DFT results

Compound, Symmetry, System, Method, Result
LiSnAs, R-3m, -, LDA, lowest zone-center optical phonon frequency (negative if imaginary) 62.18 cm-1
3R-tantalum disulfide, "R3m, rhombohedral", biaxially strained by +2% in the (0001) plane, r2SCAN+D3(BJ), lowest zone-center optical phonon frequency (negative if imaginary) 221.6 cm-1
hexagonal La2Ni3Ge, "P-6m2, hexagonal", biaxially strained by +1% in the (0001) plane, r²SCAN, lowest zone-center optical phonon frequency (negative if imaginary) 73.09 cm-1
HfNbCSi, Pmn21, -, GGA-PBEsol, lowest zone-center optical phonon frequency (negative if imaginary) 96.07 cm-1; electron-phonon coupling strength λ 0.775; average distance an electron travels between collisions at 300 K 2.222 nm
B11 TiAg, P4/nmm, +0.8% uniaxial strain along [110], MACE-MPA-0 (machine-learned potential), lowest zone-center optical phonon frequency (negative if imaginary) 83.74 cm-1
cubic VPt3, "Pm-3m, cubic", -, GAM, lowest zone-center optical phonon frequency (negative if imaginary) 127.5 cm-1
V2Rh, Fd-3m, on the lattice of Fe2Rh, HSE, lowest zone-center optical phonon frequency (negative if imaginary) 126.1 cm-1
orthorhombic Pb2TiSe2S2, "Fmm2, orthorhombic", lattice fixed to that of Cd2TiSe2S2, GGA-PBEsol, lowest zone-center optical phonon frequency (negative if imaginary) -28.07 cm-1